Computed values

According to DFT-PBEsol, Ti2MoCo (Fm-3m) has a density of electronic states g(E) within roughly 0.4 eV on either side of the Fermi level of 0.915 states/eV per atom.